- NbW2ReSe8 (space group Imm2), neutral Se vacancy (site 2 of 4), 24-atom cell, from the pure elements: r2SCAN+D3(BJ) formation energy 3.10 eV
- ordered Zr0.25Ti1.75C (space group Pm), neutral V(C) (site 3 of 3), 36-atom cell, from the pure elements: DFT-LDA (remark: doubtful: it includes the strain energy of another functional's geometry) formation energy 3.26 eV
- Sn5Ge7 (space group P3m1), neutral Ge vacancy (site 2 of 7), 36-atom cell, Sn-rich: HSE06 hybrid DFT (remark: doubtful: it includes the strain energy of another functional's geometry) formation energy 2.37 eV
- Mg14NiSn (space group Amm2), neutral Sn(i), 32-atom cell, from the pure elements: r2SCAN meta-GGA (remark: doubtful: a label or description may not fit the structure that was computed) formation energy -0.05 eV
- AuAsS4 (space group P-1), neutral Au(S) (site 3 of 4), 36-atom cell, from the pure elements: r2SCAN+rVV10 formation energy 1.33 eV
- ordered In0.375Ga0.625P0.75As0.25 (space group R3m), neutral V(In) (site 2 of 3), 48-atom cell, from the pure elements: MS-PBEl (remark: doubtful: it includes the strain energy of another functional's geometry) formation energy 3.37 eV
- Y3Pd12Ag (space group P4/mmm), neutral V(Pd) (site 1 of 5), 32-atom cell, from the pure elements: DFT (PBEsol) formation energy 1.76 eV
- Ti7Co6 (space group R-3m), neutral O(i), 52-atom cell, Co-rich: DFT (PBEsol) formation energy -2.61 eV